Calculated properties

r2SCAN+rVV10 run on trigonal Ge2Sb2Se5 (P-3m1), P-3m1 site ordering, fraction of unlike pairs = 43% finished: volumetric mass density = 5.749 g/cm3, avg. NN distance rNN = 2.751 angstrom, lattice constant a = 3.976 angstrom, c-axis length = 33.06 angstrom